Computed values

With r2SCAN+rVV10, we obtain for PtSnO4 (space group Pmma) (no spin) an energy of formation of -1.28 eV/atom.

With r2SCAN+U, we obtain for Co2VO4 (space group Cm) an energy of formation of -1.75 eV/atom.

Calculations on Lu2TiO5 (space group C2/m) (spin-unpolarized) with r²SCAN yield an energy of formation of -3.70 eV/atom.

With r2SCAN+rVV10, we obtain for RhTaMoO7 (space group P21/c) an energy of formation of -2.15 eV/atom.

Calculations on Cr2SnO5 (space group Pnna) with r2SCAN+U+rVV10 yield an energy of formation of -2.12 eV/atom.

Calculations on ZnAlN (space group P3) with r²SCAN yield an energy of formation of -1.01 eV/atom.

With r²SCAN, we obtain for Mn6GeSi (space group P4/mmm) an energy of formation of -0.22 eV/atom.

Calculations on ReFeNi2 (space group Pmma) with r²SCAN yield an energy of formation of 0.02 eV/atom.

Calculations on GaZr2MoN5 (space group P1) with r²SCAN yield an energy of formation of -1.19 eV/atom.

With r²SCAN, we obtain for Ta (space group Cmmm) (spin-unpolarized) an energy of formation of 0.02 eV/atom.

Calculations on Ca11Sb10 (space group I4/mmm) (spin-unpolarized) with r2SCAN+rVV10 yield an energy of formation of -1.13 eV/atom.

Calculations on BaCu2S2 (space group P-3m1) with r2SCAN+rVV10 yield an energy of formation of -1.05 eV/atom.

With r²SCAN, we obtain for Ba2CoN (space group I4/mcm) an energy of formation of -0.42 eV/atom.

With r²SCAN, we obtain for hexagonal-diamond Ge (space group P63/mmc) an energy of formation of 0.02 eV/atom.

Calculations on ZrAs2Se5 (space group P-1) with r2SCAN+rVV10 yield an energy of formation of -0.64 eV/atom.

Calculations on MgWN2 (space group R3m) with r²SCAN yield an energy of formation of -1.04 eV/atom.

Calculations on Pb2S (space group P63/mmc) with r2SCAN+rVV10 yield an energy of formation of -0.21 eV/atom.

With r²SCAN, we obtain for Ag2InAlO4 (space group Pbcm) an energy of formation of -1.67 eV/atom.

Calculations on Cr3Ni3Pd (space group I4mm) with r²SCAN yield an energy of formation of 0.00 eV/atom.

With r2SCAN+rVV10, we obtain for LaIrGe (space group P4/nmm) an energy of formation of -0.87 eV/atom.

Calculations on La2Sc4O9 (space group C2/m) with r²SCAN yield an energy of formation of -3.70 eV/atom.

Calculations on SrLaGaReO6 (space group R3) with HSE06 yield an energy of formation of -2.45 eV/atom.

Calculations on Mn2SnSiO6 (space group I-42d) with r2SCAN+U+rVV10 yield an energy of formation of -2.30 eV/atom.

With r²SCAN, we obtain for SrYO2 (space group Pca21) an energy of formation of -3.09 eV/atom.

Calculations on YPSe3 (space group P63/m) with r2SCAN+rVV10 yield an energy of formation of -1.02 eV/atom.

With r²SCAN, we obtain for BaCdO2 (space group P4/mmm) an energy of formation of -1.92 eV/atom.

Calculations on ScMnC2 (space group Amm2) with r²SCAN yield an energy of formation of -0.31 eV/atom.

With r2SCAN+rVV10, we obtain for FeSc2TaS6 (space group Cmc21) an energy of formation of -1.52 eV/atom.

With HSE06, we obtain for Al5Ta2V3O14N2 (space group P1) an energy of formation of -2.68 eV/atom.

With r2SCAN+rVV10, we obtain for IrP2O5 (space group C2/c) an energy of formation of -1.61 eV/atom.

With r2SCAN+rVV10, we obtain for RbBi3S5 (space group Pnma) an energy of formation of -0.68 eV/atom.

Calculations on CuO (space group Pbam) with r2SCAN+U yield an energy of formation of -0.79 eV/atom. As measured, CuO (monoclinic, C2/c) has a formation enthalpy of -155 kJ/mol (298 K).